We ran r²SCAN on ZnMoO4 in P-1 and found that its modulus of rigidity is 28 GPa and its tensile modulus is 73 GPa.